Simulation summary

According to HSE12s, monoclinic Co2Ge3O8 (100) (space group #12) (14.3-Å-thick slab) has a calculated VBM–CBM gap of 4.33 eV.
At the HSEsol level, hexagonal Fe6SiGe2 (space group #189) shows a N(E) within ~0.2 eV of EF of 0.307 states/eV per atom, a spin polarisation near the Fermi level of -12.82 % and a maximum local spin moment of 2.883 Bohr magnetons.
According to DFT-HSE06, monoclinic Zr3NbBi (100) (space group #12) (10.9-Å-thick slab) has a N(E) within ~0.2 eV of EF of 0.682 states/eV per atom.
At the DFT-PBEsol level, Ge substituting for N in Ag3NO3Se (space group R3c) (1 in 4) shows an energy of substitution of -0.40 eV.